According to transition-state theory on RPBE//r2SCAN+rVV10, the etch step (*Si)2SiF2 + HCl(g) → (*Si)SiClF2 + *SiH (HCl breaking the Si-Si back bond; once the site has reacted with 1 F2) on Si(111) with a single fluorine atom chemisorbed on each first-layer silicon atom (1.15 nm² surface cell) (remark: r2SCAN+rVV10 missed its lab check on barriers; an adsorbed atom starts beneath the surface) has a log10 of the rate of crossing the barrier in s⁻¹ (from the gas at 1 Torr, per free site, 25 °C) of -30.3, a log10 of the rate of crossing the barrier in s⁻¹ (from the gas at 1 Torr, per free site, 250 °C) of -16.2 and a log10 of the rate of crossing the barrier in s⁻¹ (from the gas at 1 Torr, per free site, 600 °C) of -8.6.